Computed values

Q: What does r²SCAN give for Ba4Mg4AlGa3 (I4mm)?
A: The calculated energy gap is 0.00 eV.

Q: What does M11 give for InAlPAs (P3m1, No. 156) (-3% [1-100] uniaxial strain)?
A: The calculated energy gap is 5.32 eV.

Q: What does HSE06+D3(BJ) give for C8H8Fe2N8O4S2 (P-1) (remark: doubtful: a label or description may not fit the structure that was computed)?
A: The calculated energy gap is 2.68 eV.

Q: What does LDA (VWN) give for Zr5Au3 (P4/mmm, No. 123)?
A: The calculated energy gap is 0.00 eV.

Task: estimate the HSE06 result for Au7In2Ga2 (C2/m, No. 12) (external pressure of 5 GPa).
Answer: calculated energy gap 0.00 eV

Task: estimate the GGA-PBEsol result for TaMo3 (Immm, No. 71) (+1% [001] uniaxial strain).
Answer: calculated energy gap 0.00 eV

Task: estimate the SOGGA result for ZrMoS2Te2 (P-6m2, No. 187).
Answer: calculated energy gap 0.00 eV

Q: What does HSE06+D3(BJ) give for SnO (Pmn21, No. 31)?
A: The calculated energy gap is 2.07 eV.
Measurements on SnO (P4/nmm) find a band gap of 0.7 eV.

Q: What does HSE06 give for CdSe (P42/mnm, No. 136) (+4.5% (100) biaxial strain, out-of-plane dimension fixed)?
A: The calculated energy gap is 1.34 eV.
In the lab, unstrained CdSe (hexagonal, P63mc) shows a band gap of 1.74 eV.

Q: What does MGGAC give for La4Zn4Al3In (Pm, No. 6) (-2.25% [100] uniaxial strain)?
A: The calculated energy gap is 0.00 eV.

Q: What does HSE06 give for Mg2HgCdSe4 (P3, No. 143)?
A: The calculated energy gap is 1.68 eV.

Q: What does r²SCAN give for ordered Mg0.25Hg0.75S (C2/m, No. 12) (at the lattice parameters of MgHg3Se4)?
A: The calculated energy gap is 0.94 eV.

Q: What does HSE06 give for Mn5Fe (Cm, No. 8) ((100)-plane biaxial strain: +0.8%)?
A: The calculated energy gap is 0.00 eV.

Task: estimate the optB88-vdW result for Mo4AlGeC2 (P-6m2, No. 187) (+2.4% (10-10) biaxial strain, out-of-plane dimension fixed).
Answer: calculated energy gap 0.00 eV

Task: estimate the HSE06 result for Al7As5Sb2 (R3m).
Answer: calculated energy gap 1.11 eV

Q: What does GGA-PBEsol give for Ti3SnO (Pm-3m, No. 221)?
A: The calculated energy gap is 0.00 eV.

Q: What does LDA (VWN) give for Au3Ag (Pmm2)?
A: The calculated energy gap is 0.00 eV.

Task: estimate the vdW-DF3-opt1 result for LaIrPdSb2 (P4/nmm) (-4.5% uniaxial strain along [001]).
Answer: calculated energy gap 0.00 eV

Task: estimate the HSE06 result for AsNO (I212121, No. 24) (at the lattice parameters of PNO).
Answer: calculated energy gap 4.34 eV

Q: What does LDA+U give for NaVBr6 (F-43m, No. 216) (remark: doubtful: the gap is so narrow that the bands may be crossed or inverted)?
A: The calculated energy gap is 0.05 eV.

Task: estimate the PBEsol+DMFT result for BaMn2Pb2 (I4/mmm) (on the lattice of BaMn2Sn2).
Answer: calculated energy gap 0.00 eV

Task: estimate the RS-DDH result for C2H9N4O4Bi (Cc, No. 9).
Answer: calculated energy gap 6.27 eV

Q: What does HSE06 give for Ni2AuIn (Pm-3m, No. 221)?
A: The calculated energy gap is 0.00 eV.

Q: What does GGA-PBEsol give for InGa4PAs4 (R3m, No. 160) (external pressure of 4 GPa)?
A: The calculated energy gap is 0.32 eV.

Q: What does r²SCAN give for Ba2Cu3Se2Te2 (I4/mmm) (on the lattice of Ba2Ag3Se2Te2)?
A: The calculated energy gap is 0.00 eV.

Task: estimate the WC result for CsCrTe2 (R3m, No. 160) ((0001)-plane biaxial strain: +1%).
Answer: calculated energy gap 0.63 eV

Task: estimate the HISS result for thiourea (CH4N2S) phase VI (external pressure of 3 GPa).
Answer: calculated energy gap 4.59 eV

Task: estimate the HSE06 result for PbIn2O4 (Fd-3m, No. 227) (at the lattice parameters of CaIn2O4).
Answer: calculated energy gap 3.18 eV

Q: What does HSE06 give for TlFeH6 (R-3, No. 148) (remark: not the ground state)?
A: The calculated energy gap is 0.00 eV.

Task: estimate the HSE06+D3 result for TiCl2 (Fmm2, No. 42) ((010)-plane biaxial strain: +1%).
Answer: calculated energy gap 1.33 eV

Task: estimate the CAM-B3LYP result for stibnite Sb2S3 (Pnma) (+0.75% shear strain between [001] and [010]).
Answer: calculated energy gap 4.40 eV
When unstrained Sb2S3 (Pnma) is measured, the band gap is 1.62 eV.

Task: estimate the HSE06+D3 result for Hf3Pt2S7Se3 (P3m1, No. 156) (remark: doubtful: two programs disagree under rev-vdW-DF2).
Answer: calculated energy gap 0.66 eV